Calculated properties

At the r2SCAN+rVV10 level, a (001) slab of niobium palladium telluride Nb2PdTe6 [C2/m] shows a workfunction of 5.10 eV. According to HSE06, MgCdSeS [Pna21] has a calculated band-gap energy of 2.89 eV.